{"formula": "Si₇Ge₆Sn", "sg": "Cm", "case": "neutral silicon vacancy (site 7 of 7), 42-atom host supercell, chemical potentials taken from the elemental phases", "xc": "DFT (r2SCAN)", "remark": "doubtful: it includes the strain energy of another functional's geometry", "formation energy [eV]": 1.16}
{"formula": "Fe₂SSe", "sg": "P4mm", "case": "2D slab, 3-layer-thick film", "xc": "DFT-LDA", "remark": "doubtful", "WF [eV]": 5.05}